one Br atom interacting with a free-standing 1H-WS2 monolayer containing one V_S on its top face by r²SCAN+rVV10 (remark: r2SCAN+rVV10 missed the one such barrier measured; bonds of the sheet break open) → energy at the transition state for passing through, with respect to adsorption on the pristine sheet 7.04 eV